Calculated properties

| crystal | space group | case | theory | remark | surface energy [J/m²] | observed |
|---|---|---|---|---|---|---|
| alpha-Ga₂O₃ | R-3c, No. 167 | (0001) slab, film 9.0 angstroms in thickness | DFT (LDA) | doubtful: it includes the strain energy of another functional's geometry | 1.3 | - |
| HfZrO4 | Cmmm | (100) surface, 6.8 Å film | DFT-PBEsol | - | 0.9 | - |
| In2PAs | R3m | (11-20) surface, 8.6 Å film | DFT-PBEsol | doubtful: it includes the strain energy of another functional's geometry | 0.6 | - |
| wurtzite ZnTe | P6₃mc, No. 186 | (11-20) slab, film 10.9 angstroms in thickness | DFT (r2SCAN) | doubtful: it includes the strain energy of another functional's geometry | 0.3 | ZnTe (F-43m): surface energy 0.56 J/m² ((110) face, fracture energy, fracture experiments) |
| WIrO4 | Cmmm | (010) surface, 13.4 Å film | DFT (r2SCAN) | doubtful: it includes the strain energy of another functional's geometry | 1.0 | - |
| CsCl-type FeAl | - | (110) slab, film 6.2 angstroms in thickness | DFT-PBEsol | - | 2.4 | - |
| MoGeSi | I4mm | (110) surface, 4.6 Å film | DFT-PBEsol | - | 2.1 | - |
| Mg₂CdZnO₄ | P4mm, No. 99 | (110) slab, film 4.4 angstroms in thickness | DFT-PBE | doubtful: it includes the strain energy of another functional's geometry | 0.7 | - |